{"formula": "H* on EtCp-precovered Ru(0001) (1.9 EtCp/nm²)", "case": "slab cell with a surface area of 1.59 nm²", "xc": "rev-vdW-DF2", "shortest bond from adsorbate H to surface Ru [Å]": 1.88}